Computed values

a bilayer of GaSe-type GaInS2 (S-In-Ga-S from the bottom) on HfSe2 in AbC AbbA stacking, sites lettered from the bottom, anions in capitals, strained to a common lattice by rev-vdW-DF2 (remark: not checked against measurements; sensitive to the choice of valence shells) -> interlayer distance between facing atomic planes 2.985 Å
SeWS/SWSe bilayer of Janus WSSe in the AbA BcB configuration, strain: +4% biaxial, stacking order: bottom → top, anions: uppercase by LDA (remark: not checked against measurements) -> interlayer distance between facing atomic planes 2.836 Å, electrostatic potential offset between vacuum plateaus (top minus bottom) -109.0 mV, interlayer shear mode frequency in the rigid-layer approximation 18.8 cm^-1, rigid-layer LBM frequency 30.0 cm^-1, VB splitting at K (top two bands) 119 meV, atom-averaged electrostatic potential of the upper layer minus that of the lower layer -109.4 mV
bilayer of SnSSe (Se-Sn-S from the bottom) on SnSe₂ in AbC AcB stacking, stacking listed bottom to top, anions in uppercase, layers strained to a common in-plane lattice constant by r2SCAN+rVV10 (remark: not checked against measurements) -> interlayer distance between facing atomic planes 3.136 Å, electrostatic potential offset between vacuum plateaus (top minus bottom) -291.7 mV, interlayer shear mode frequency in the rigid-layer approximation 16.6 cm^-1, rigid-layer LBM frequency 27.3 cm^-1, interlayer charge transfer (electrons moved from the lower to the upper layer) -0.16 ×10¹² cm⁻²
a bilayer of PtSSe (Se-Pt-S from the bottom) on GaS in AbbA BcA stacking, sites lettered from the bottom, anions in capitals, strained to a common lattice by rev-vdW-DF2 (remark: not checked against measurements; sensitive to the choice of valence shells) -> interlayer distance between facing atomic planes 3.124 Å
a bilayer of SnSSe (S-Sn-Se from the bottom) on GaSe in AbbA BcA stacking, sites lettered from the bottom, anions in capitals, strained to a common lattice by r2SCAN+rVV10 (remark: not checked against measurements) -> interlayer distance between facing atomic planes 3.146 Å, electrostatic potential offset between vacuum plateaus (top minus bottom) 196.9 mV, interlayer shear mode frequency in the rigid-layer approximation 15.5 cm^-1, rigid-layer LBM frequency 27.0 cm^-1, interlayer charge transfer (electrons moved from the lower to the upper layer) 3.60 ×10¹² cm⁻²
bilayer of ZrSSe (S-Zr-Se from the bottom) on ZrSe₂ in AbC AcB stacking, stacking listed bottom to top, anions in uppercase, layers strained to a common in-plane lattice constant by optB86b-vdW (remark: not checked against measurements; sensitive to the choice of valence shells) -> interlayer distance between facing atomic planes 3.034 Å